Simulation summary

When the homogeneous gas-phase silylation step Pt(CH3)2(CO)2 + SiH4 → Pt(SiH3)(CH3)(CO)2 + CH4 is calculated with ωB97X-D3(BJ), the length of the newly formed Pt–Si bond in the first product is 2.36 angstrom, the Mayer's bond order for the new platinum-silicon bond in the first-listed product is 0.83, the charge on Pt in the first product from Hirshfeld population analysis is 0.19 e, the H-C distance (new bond, second product) is 1.10 angstrom and the Mayer bond order between the newly bonded H and C atoms in the second product is 1.00.
When the gas-phase silylation Pt(MeCp)(CH3)3 + SiH4 → Pt(MeCp)(SiH3)(CH3)2 + CH4 is calculated with ωB97X-D3(BJ), the length of the newly formed Pt–Si bond in the first product is 2.28 angstrom, the Mayer's bond order for the new platinum-silicon bond in the first-listed product is 0.97, the charge on Pt in the first product from Hirshfeld population analysis is 0.40 e, the H-C distance (new bond, second product) is 1.10 angstrom and the Mayer bond order between the newly bonded H and C atoms in the second product is 1.00.